Simulation summary

formula & symmetry & system & method & remark & result \\
\hline
yttrium indium selenide (YInSe$_{3}$) & P2$_{1}$/m & (100) facet, film thickness 20.9 Å & HSE12 & - & theoretical smallest direct gap 2.770 eV \\
Mn$_{5}$FeCo$_{4}$ intermetallic & P4/mmm & - & optPBE-vdW & - & density of states within about 0.2 eV of the Fermi level 0.924 states/eV per atom; spin polarisation near the Fermi level 80.17 %; largest spin moment on one atom 2.816 μB \\
RbO$_{4}$Br & Pnma & - & PBEsol+D3(BJ) & - & theoretical smallest direct gap 3.835 eV \\
ZrFe$_{5}$Ga$_{7}$ intermetallic & C2 & neutral vacancy on the gallium sublattice (next to 6 Fe, 7 Ga and 1 Zr), 26-atom supercell & r²SCAN+rVV10 & - & density of states within about 0.4 eV of the Fermi level 0.473 states/eV per atom; spin polarisation near the Fermi level -22.17 %; net spin moment of the cell 21.05 μB; largest spin moment on one atom 2.687 μB \\
ordered MgS$_{0.2}$Se$_{0.8}$ & Immm & (010) facet, film thickness 5.4 Å & PBEsol & - & surface energy 0.4 J/m² \\
Ge2 Na1 O6 Sc1(001) slab & No. 15 & 10.7 Å thick & HSE06 & - & theoretical smallest direct gap 3.421 eV \\
calcium silver tin sulfide (CaAg$_{2}$SnS$_{4}$) & I-42m & (100) facet, film thickness 6.1 Å & PBEsol & - & surface energy 0.6 J/m² \\
In3Ga2AlAs6 & C2 & - & PET-OMat-S (machine-learned potential) & - & shear modulus (Hill average) 29.90 GPa; Young's modulus (Hill average) 75.61 GPa; Poisson's ratio (Hill average) 0.264; Vickers hardness (empirical estimate) 4.516 GPa \\
molybdenum phosphide (MoP$_{2}$) & Cmc2$_{1}$ & substitutional chromium on the molybdenum site, substitution level 1/12 & r²SCAN+rVV10 & - & substitution energy 0.9 eV \\
ScPt5Si & P4/mmm & neutral Pt vacancy (11-fold site), 28-atom cell, from the pure elements & r2SCAN & - & formation energy 2.0 eV \\
TiW2Al9 & Fmmm & - & PET-OMAD-S (machine-learned potential) & - & highest zone-centre vibration of the computed cell 397.6 cm⁻¹; energy of mixing from TiAl3 and WAl3 in the I4/mmm structure -19.72 meV/atom \\
lithium platinum hydride (Li$_{2}$PtH$_{6}$) & Fm-3m & substitutional chromium on the platinum site, substitution level 1/8 & HSE06 & - & theoretical widest gap near the Fermi level 3.449 eV; theoretical gap between filled and empty levels 0.000 eV; net spin moment of the cell 4 μB; largest spin moment on one atom 2.900 μB \\
4Hc-TaSe$_{2}$ & - & substitutional silver on the tantalum site (site 1 of 2), substitution level 1/12 & optB88-vdW & doubtful: it includes the strain energy of another functional's geometry & substitution energy 3.4 eV \\
Ta2NbTe4 & Pm & - & OFR2 & doubtful: it includes the strain energy of another functional's geometry & formation energy -0.4 eV per atom \\
Pd$_{2}$NiAu$_{3}$Sn$_{6}$ intermetallic & C2/m & (110) facet, film thickness 8.1 Å & r2SCAN & - & mean distance to the nearest neighbour 2.655 Å; distance between the film's outermost nuclei 7.124 Å; shortest distance between two atoms 2.581 Å \\
HfTa2Al2 & - & (100) film, about 11 Å thick (on the ordered crystal's own axes), with In for the outermost Al & PBEsol & - & work function 4.4 eV \\
lanthanum boride (LaB$_{2}$) & P6/mmm & - & r²SCAN-L & - & density of states within about 0.4 eV of the Fermi level 0.576 states/eV per atom \\
Ru3Rh & P63/mmc & Pt substituting for Ru, 1 in 18 & HSE06 & - & substitution energy 0.2 eV \\
LaFe intermetallic & R-3m & (11-20) facet, film thickness 7.9 Å & HSEsol & doubtful & work function 2.9 eV \\
ZrSn3S5BrTe2 & Cm & close pair & r²SCAN+SOC & - & density of states within about 0.4 eV of the Fermi level 0.247 states/eV per atom \\
cesium lithium hafnium selenide (Cs$_{2}$Li$_{2}$HfSe$_{4}$) & C222 & substitutional rubidium on the cesium site, substitution level 1/8 & N12 & doubtful: it includes the strain energy of another functional's geometry & substitution energy 0.1 eV \\
aluminum sulfide (AlS) & Pnnm & - & r²SCAN50 & - & theoretical band gap 4.9 eV \\
ordered W$_{2.5}$Mo$_{0.5}$Al & P-4m2 & neutral vacancy on the molybdenum sublattice, 32-site supercell, all Δμ = 0 relative to the elemental phases & TPSS & doubtful: it includes the strain energy of another functional's geometry & formation energy 3.8 eV \\
Pd$_{3}$Ni$_{2}$ intermetallic & C2/c & (001) facet, film thickness 8.6 Å & HSE06 & doubtful: it includes the strain energy of another functional's geometry & surface energy 1.2 J/m² \\
niobium sulfide (NbS) & P3m1 & substitutional scandium on the niobium site, substitution level 1/18 & PBEsol+DMFT & - & largest lasting moment of a d shell in the paramagnet 0.131 μB; largest instantaneous moment of a d shell 1.721 μB \\
Mg$_{2}$Zr$_{2}$Zn intermetallic & - & (001) slab, ca. 10 Å thick, in the ordered crystal's own setting & PBEsol & - & density of states within about 0.2 eV of the Fermi level 0.754 states/eV per atom \\
Fe$_{2}$CoNi intermetallic & R3m & (11-20) facet, film thickness 4.9 Å & LDA & doubtful: it includes the strain energy of another functional's geometry & surface energy 3.3 J/m² \\
Fe$_{5}$Pt$_{2}$PdNi$_{2}$ intermetallic & P4mm & - & r2SCAN & - & lattice constant a 2.670 Å; lattice constant c 18.02 Å \\
Mg$_{8}$LaZn$_{4}$ intermetallic & C2/m & substitutional aluminum on the magnesium site (12-fold site), substitution level 1/16 & sX-LDA & - & density of states within about 0.4 eV of the Fermi level 0.326 states/eV per atom \\
Rh14SiGe & Fmm2 & - & PBEsol & - & volume 14 Å³ per atom \\
Mg4Pt2GaGe & P-6m2 & - & HSE06 & - & theoretical band gap 0.0 eV \\
NbCo intermetallic & Pnma & (001) facet, film thickness 10.0 Å & GAM & - & theoretical band gap 0.0 eV \\